| crystal | case | theory | remark | result |
|---|---|---|---|---|
| Mo(CH2CHCH2)Cp(CO)2 adsorbed on Mo(110) precovered with 1.7 CH2CHCH2 per nm² | in-plane cell area 1.75 nm² | rev-vdW-DF2 | an adsorbed state may be short-lived | net QTAIM charge on the adsorbate -2.80 e; adsorption-induced work function shift Δφ -0.39 eV; highest harmonic wavenumber of the adsorbate 3158 cm⁻¹ |
| adsorbed cyclo[C(C(CH$_{3}$)$_{2}$)CH(O)CHC(CH$_{2}$)CHCH] on the Ru(0001) surface | - | rev-vdW-DF2 | - | net QTAIM charge on the adsorbate -1.04 e; work function change upon adsorption at one adsorbate per 1.59 nm² -0.75 eV; highest harmonic wavenumber of the adsorbate 3044 cm⁻¹ |
| SiH2(NHtBu)2 adsorbed on bare Ir(111) | coverage 0.63 per nm², intact | r2SCAN+rVV10 | at best metastable, as a reacted form is lower in r2SCAN+rVV10 | net atoms-in-molecules (Bader) charge on the adsorbate 0.06 e; ΔWF on adsorption -0.41 eV |
| SiMe3(NEt2) adsorbed on amorphous SiO2 with 2.1 OSiMe3 and 2.1 OH per nm² | molecular adsorption, coverage 0.69 nm⁻² | r2SCAN+rVV10 | one small patch, and a learned potential made the glass; the surface is metastable, as it has a lower form | net atoms-in-molecules (Bader) charge on the adsorbate 0.00 e; adsorption-induced vacuum level shift 0.12 eV |
| CHOH adsorbed on the Rh (111) facet | - | rev-vdW-DF2 | - | net QTAIM charge on the adsorbate -0.07 e; work function change upon adsorption at one adsorbate per 1.01 nm² -0.04 eV; highest harmonic wavenumber of the adsorbate 3331 cm⁻¹ |
| CF$_{4}$ adsorbed at the bare (-111) face of monoclinic HfO$_{2}$ | molecular adsorption, coverage 0.76 nm⁻² | r2SCAN+rVV10 | - | net atoms-in-molecules (Bader) charge on the adsorbate -0.02 e; adsorption-induced vacuum level shift -0.27 eV |
| 3-hexyne adsorbed on hydroxylated α-Al2O3(0001), with 15.3 bridging OH per nm² | molecular adsorption, coverage 0.73 nm⁻² | r2SCAN+rVV10 | - | net atoms-in-molecules (Bader) charge on the adsorbate 0.02 e; adsorption-induced vacuum level shift 0.03 eV |
| TaBr adsorbed on the Si-terminated TaSi$_{2}$(10-12) surface | - | rev-vdW-DF2 | - | net QTAIM charge on the adsorbate 0.53 e; work function change upon adsorption at one adsorbate per 1.53 nm² 0.09 eV; highest harmonic wavenumber of the adsorbate 255 cm⁻¹ |
| NH adsorbed on Ru/Si-terminated CsCl-type RuSi(110) | - | rev-vdW-DF2 | - | net QTAIM charge on the adsorbate -1.09 e; work function change upon adsorption at one adsorbate per 0.97 nm² -0.31 eV; highest harmonic wavenumber of the adsorbate 3417 cm⁻¹ |
| CO adsorbed on bare C54-TiSi2(001) | coverage 0.64 per nm², intact | r2SCAN+rVV10 | the thin slab distorts; the surface is metastable, as it has a lower form | net atoms-in-molecules (Bader) charge on the adsorbate -2.03 e; ΔWF on adsorption 0.27 eV |
| Co(tmeda) adsorbed on Si-terminated CoSi2(111) | tmeda: tetramethylethylenediamine | rev-vdW-DF2 | - | net QTAIM charge on the adsorbate 0.08 e; work function change upon adsorption at one adsorbate per 1.12 nm² -1.87 eV; highest harmonic wavenumber of the adsorbate 3050 cm⁻¹ |
| Zr(NEtMe)4 adsorbed on bare Co(0001) | coverage 0.68 per nm², intact | r2SCAN+rVV10 | - | net atoms-in-molecules (Bader) charge on the adsorbate 0.00 e; ΔWF on adsorption -1.45 eV; unsigned net spin moment of the adsorbate by Hirshfeld population analysis 0.27 μ_B |
| SnCl$_{4}$/NiAl(110) adsorption system with a bare substrate | molecular adsorption, coverage 1.08 nm⁻² | r2SCAN+rVV10 | partly dissociated, with a bond stretched by over 18%; at best metastable, as a reacted form is lower in r2SCAN+rVV10 | net atoms-in-molecules (Bader) charge on the adsorbate -2.16 e; ΔWF on adsorption 0.38 eV |
| SiH$_{3}$SiH surface species on an MoSi$_{2}$(112) slab (tetragonal, Si-terminated) | - | rev-vdW-DF2 | - | net QTAIM charge on the adsorbate 0.15 e; work function change upon adsorption at one adsorbate per 1.24 nm² 0.00 eV; highest harmonic wavenumber of the adsorbate 2151 cm⁻¹ |
| CH$_{3}$CH$_{2}$CH$_{2}$CH$_{2}$–NiSi(010) adsorption system (nickel/silicon surface termination, Miller indices in the b < a < c setting) | - | rev-vdW-DF2 | - | net QTAIM charge on the adsorbate -0.62 e; work function change upon adsorption at one adsorbate per 1.16 nm² -0.43 eV; highest harmonic wavenumber of the adsorbate 3008 cm⁻¹ |
| PH adsorbed on Si-terminated PtSi(011) (axes b < a < c) | - | rev-vdW-DF2 | - | net QTAIM charge on the adsorbate -0.44 e; work function change upon adsorption at one adsorbate per 1.58 nm² 0.03 eV; highest harmonic wavenumber of the adsorbate 2244 cm⁻¹ |